Simulation summary

When the interface between crystalline VW and hafnium oxide, interfacial oxygen 2 nm⁻² is calculated with r2SCAN (remark: a learned potential made the glass), the work function of the parted electrode is 4.295 eV and the unrelaxed work of separation is 3.276 J/m².